First-principles data

Compound	System	Functional	Remark	Result
adsorbed N(CH₃)₃ → adsorbed CH₃N(CH₂)CH₃ + adsorbed H on θ-CuAl₂(101) with Al/Cu termination	-	rev-vdW-DF2	not checked against measurements	energy of reaction with all species adsorbed separately 0.36 eV
bare AlN(112̄0) surface	reaction Sc (adatom) + Al (top layer) → Sc (top layer) + Al (adatom) (an adatom's exchange into the top layer), 1.07 nm² surface cell	HSE06-D3(BJ)//r2SCAN+rVV10	not checked against measurements	net energy change on reaction, ΔE -1.25 eV
clean AlN(0001̄) surface with aluminum adatoms in a (2×2) arrangement	reaction GeH4(g) → GeH3* + H* (dissociative adsorption; GeH3 goes to the Al adatom and H to the N rest atom) at an adatom and the nearest rest atom (bare Al and bare N), 1.00 nm² surface cell	RPBE//r2SCAN+rVV10	not checked against measurements; other bonds change too; the product isn't quite the equation's	E_rxn (product vs. separated reactants) -1.72 eV
reaction Ir(MeCp)(cod)* → Ir(cyclo[CCH2CH2CHCHCH2CH2CH])(MeCp)* + H* on Ir(111) precovered with 3.7 N per nm²	1.61 nm² cell, cod: 1,5-cyclooctadiene	r2SCAN+rVV10//rev-vdW-DF2	this method puts whole depositions too far uphill; an adsorbate's ring lies on the surface, and has nearly left its metal	energy of reaction with all species adsorbed separately -2.21 eV
reaction TaCp2(NH)* → TaCp2N* + H* on N-terminated ε-TaN(10-11)	-	rev-vdW-DF2	this method puts whole depositions too far uphill; an adsorbate's ring lies on the surface, and has nearly left its metal	energy of reaction with all species adsorbed separately -0.49 eV
surface reaction Si₃H₈* → SiH₃SiH₂SiH₂* + H* on silicon-terminated tetragonal WSi₂(112) precovered with 4.8 CH₃/nm²	surface cell area 1.24 nm²	r2SCAN+rVV10//rev-vdW-DF2	not checked against measurements	energy of reaction with all species adsorbed separately -0.10 eV
α-cristobalite SiO₂(101) slab with 4.9 single Si–OH groups per square nanometer of surface	reaction O-SiMe(NMe2)2* + H2O → O-SiMe(NMe2)(OH)* + HNMe2 (co-reactant's ligand exchange; following O-H* + SiMe(NMe2)3 → O-SiMe(NMe2)2* + HNMe2; the grafted Si is bonded to one O of the surface), 1.63 nm² supercell	HSE06-D3(BJ)//r2SCAN+rVV10 with a ωB97M-V cluster correction	not checked against measurements; the by-product is still bonded	energy of the adsorbed products relative to the separated reactants, prior to desorption 0.17 eV
H/Si(100)-(2×1) with H-Si-Si-H dimers	etch step H(g) → H (on the site's neighbour Si), with none of the surface's bonds parted, though Si-Si is stretched to 2.9 Å (the first reaction of H• near the C-Si back bond of (*Si)2(*SiH)CH; C in place of the reacting Si atom), 1.18 nm² surface cell	r2SCAN+rVV10	not checked against measurements	energy of reaction (infinitely separated reactants to product) -1.12 eV
bare amorphous InGaZnO4	reaction SiH(NMe2)3 → SiH(NMe2)2* + NMe2* (dissociative adsorption), 1.16 nm² cell	rev-vdW-DF2//r2SCAN+rVV10	not checked against measurements; one patch of a glass that a learned potential made	energy change on forming the product from the separated reactants -1.45 eV; reaction energy referenced to the separated reactants, for the most favourable site found -3.23 eV
dissociation of adsorbed CO into C and O adatoms on Mo(110) with 10.7 preadsorbed F atoms per nm²	surface cell area 1.12 nm²	rev-vdW-DF2	not checked against measurements; the layer rearranges into a higher form than its reference, and a lower one may exist; the layer has a lower arrangement that the search missed	energy of reaction with all species adsorbed separately -1.82 eV
C₂H₂* → 2 CH* step on the Al/Co-terminated CoAl(110) surface at a precoverage of 4.4 CO per nm²	surface cell area 0.91 nm²	RPBE//rev-vdW-DF2	not checked against measurements	energy of reaction with all species adsorbed separately 0.78 eV
conversion of the ring species cyclo[C(CHC)CH(O)CHCHCH]* to cyclo[C(CHC)CH(O)CHCCH]* with release of H* onto Rh(100)	-	optB88-vdW//rev-vdW-DF2	not checked against measurements	energy of reaction with all species adsorbed separately 0.61 eV
non-crystalline SiOₓ of composition x = 1.75 (Si₄₀O₇₀ cell)	reaction Si-O + H2 → Si-H + H-O of one molecule with one Si-O bond, at one Si–O bond (1.65 Å) chosen for its low-lying transition state, where the attacked Si has 3 O and 1 Si neighbors and the leaving O has 2 Si neighbors and a bond angle of 135°	r2SCAN on r2SCAN+rVV10 geometries	the same calculation in r2SCAN+rVV10 missed its lab check on reaction energies; the glass is a bond-switching model	overall reaction energy from the free gas molecule and guest-free glass to the product (negative if downhill) 0.69 eV
surface reaction AlH₂I* → AlHI* + H* over η2-CuAl(001) (Al/Cu termination, b < c < a setting)	-	rev-vdW-DF2	this method puts whole depositions too far uphill	energy of reaction with all species adsorbed separately 0.10 eV
a-C:H network whose H atomic fraction is 36% (represented by C₉₆H₅₄)	reaction C-C + HBr → C-Br + H-C of one molecule with one C-C bond, reaction at one typical bond 1.58 Å long, with 2 H and 2 C around the attacked carbon and 1 H and 3 C around the outgoing one, whose remaining bonds lie 101°, 106° and 113° from the reacting bond	PBE0-D3(BJ) on r2SCAN+rVV10 geometries	the same calculation in r2SCAN+rVV10 missed its lab check on reaction energies; the glass is a bond-switching model	overall reaction energy from the free gas molecule and guest-free glass to the product (negative if downhill) -0.08 eV
conversion of surface-bound PtF₆ and Si(CH₃)₃ into surface-bound PtF₅ and SiF(CH₃)₃ on Pt(111)	-	optB88-vdW//rev-vdW-DF2	this method puts whole depositions too far uphill	energy of reaction with all species adsorbed separately -1.32 eV
InF3(01-12)	ligand transfer F* + AlCl(CH3)2 → Cl* + AlF(CH3)2, which hands Cl to a top In atom (originally bonded to 6 F; already with 1 Cl in place of as many F), 1.17 nm² cell	HSE06-D3(BJ)//r2SCAN+rVV10	not checked against measurements; other bonds change too	energy of the separated products relative to the most strongly bound state found 2.36 eV
AlClI–Cl bond-breaking step AlCl₂I* → AlClI* + Cl* on Al-terminated D023-ZrAl₃(110)	-	r2SCAN+rVV10//rev-vdW-DF2	this method puts whole depositions too far uphill	energy of reaction with all species adsorbed separately -0.03 eV
hydrogenated amorphous silicon carbonitride (a-SiCN:H, 21 at.% H, Si₄₆N₃₂C₂₆H₂₈ cell)	reaction Si-C + H2 → Si-H + H-C of one molecule with one Si-C bond, for a single site chosen for its low-energy transition state, bond length 2.03 Å, the Si under attack bound to 2 N and 2 C and the departing C to 4 Si, Si–C–Si angles to the bond 112°, 121° and 131°	r2SCAN on r2SCAN+rVV10 geometries	the same calculation in r2SCAN+rVV10 missed its lab check on reaction energies; the glass is a bond-switching model; this glass's gap and easiest reactions may be those of defects	overall reaction energy from the free gas molecule and guest-free glass to the product (negative if downhill) -0.35 eV
glassy Ta₃N₅	reaction Ta-N + HCl → Ta-Cl + H-N of one molecule with one Ta-N bond, one typical reaction site, bond length 2.06 Å, first shell of the attacked Ta: 5 N, of the leaving N: 4 Ta at 100°, 112° and 134° to the bond	r2SCAN+rVV10	this method missed its lab check on reaction energies; a learned potential made the glass; other bonds change too; the search is unsure in glasses with a metal; the molecule splits at another bond first; the attacked bond doesn't fully break	overall reaction energy from the free gas molecule and guest-free glass to the product (negative if downhill) 1.91 eV
Ge(110):H with one H per top Ge	etch step (*Ge)(*GeH)GeCl2 + Cl(g) → Ge-Cl-Ge, with the radical bridging the two atoms whose bond has parted (Cl• breaking the Ge-Ge chain bond; once the site has reacted with 1 HCl), 1.36 nm² surface cell	rev-vdW-DF2//r2SCAN+rVV10	not checked against measurements; other bonds change too; without the halogen atom's spin-orbit coupling	product energy with respect to the separated reactants -2.51 eV
glassy Si₂N₂O	reaction Si-O + H2S → Si-SH + H-O of one molecule with one Si-O bond, for one representative 1.64 Å Si–O bond, attacked Si coordinated by 1 O and 3 N, leaving O by 2 Si, Si–O–Si angle 114°	rev-vdW-DF2 on r2SCAN+rVV10 geometries	the same calculation in r2SCAN+rVV10 missed its lab check on reaction energies; a learned potential made the glass; other bonds change too; the attacked bond doesn't fully break	overall reaction energy from the free gas molecule and guest-free glass to the product (negative if downhill) 2.61 eV
hydroxylated ZnO(101̄0) (wurtzite) with 3.0 terminal OH, 3.0 bridging OH and 3.0 H₂O per square nanometre	reaction O-H* + InMe3 → O-InMe2* + CH4 (first ligand exchange), 1.34 nm² surface cell	RPBE//r2SCAN+rVV10	not checked against measurements	E(separated products) − E(separated reactants) -1.36 eV; ΔE_rxn from the separated reactants to the adsorbed products, prior to desorption -1.17 eV; desorption energy E_des (gaseous product) -0.19 eV
the reaction Si2H6* → SiH3SiH2* + H* on Si-terminated IrSi(011) (axes b < a < c) precovered with 5.1 F per nm²	1.57 nm² cell	r2SCAN+rVV10//rev-vdW-DF2	not checked against measurements; an adsorbed state may be short-lived; it may split as it lands; a bond is so stretched that an adsorbate may be little more than its pieces	energy of reaction with all species adsorbed separately -2.31 eV